amorphous Si3N4 with 4.3 NH2 and 4.3 NH per nm² versus amorphous SiO2 with 4.1 OH per nm², initial uptake of HfCl4 after the inhibitor bis(dimethylamino)dimethylsilane (100 Pa; a layer with a one-molecule gap in each cell wherever it stays), precursor at 10 Pa by transition-state theory on optB88-vdW//r²SCAN+rVV10 (no better than guessing on published processes) (remark: r2SCAN+rVV10 missed its lab check on sticking probabilities; first steps on ideal surfaces, not a film's selectivity; one patch of a glass that a learned potential made; the slab has a lower form; this approach missed its lab check on selectivity; uptake on Si3N4 may be too high; uptake on SiO2 may be too high) -> decadic logarithm of the uptake rate ratio r(Si₃N₄)/r(SiO₂) at 150 °C 0.1, decadic logarithm of the uptake rate ratio r(Si₃N₄)/r(SiO₂) at 250 °C 0.5, decadic logarithm of the uptake rate ratio r(Si₃N₄)/r(SiO₂) at 350 °C 1.0